Computed values

[r2SCAN+U+rVV10] TiCuF6 in P21/c: ρ = 3.86 g cm⁻³
[r2SCAN] Ni9Pt in I4/mmm: ρ = 10.38 g cm⁻³, signed distance to the hull of all other phases (positive above) = 178 meV atom⁻¹, cohesive energy (E_coh) = 4.59 eV/atom, N(EF) = 1.39 per eV per atom